Q: What does r2SCAN give for Ca$_6$Sn$_2$NS (Fm$\bar{3}$m)?
A: The N(E) within ~0.4 eV of E$_F$ is 0.485 states/eV per atom.

Task: estimate the r2SCAN result for a Pb dopant on a Pt site (site 1 of 2) in D0c Pt$_3$Al (1 in 24).
Answer: N(E) within ~0.4 eV of E$_F$ 0.398 states/eV per atom

Task: estimate the r²SCAN+rVV10 result for CoNb2Se6 (C2/m).
Answer: N(E) within ~0.4 eV of E$_F$ 0.497 states/eV per atom

Q: What does HSE06 give for an Ag dopant on a Mg site in MgYCu (C2/m) (1 in 12)?
A: The N(E) within ~0.4 eV of E$_F$ is 0.559 states/eV per atom.